Simulation summary

Si–N bond cleavage by HF together with H3O⁺ in the silicon nitride cluster model Si(NHSiH3)F2-NHSiH3 in aqueous solution, 3 further explicit waters, etchant at 1 mol/L, its parts already together, an alternative to the lowest path found, associative path; PBE0-D3(BJ)/SMD//B3LYP-D4 (remark: this method missed its lab check; ωB97M-V's Si-N barriers are far below those from measured etch rates); Δ‡G at 25 °C (greatest increase from the reactants or any preceding local minimum) 49.8 kJ mol⁻¹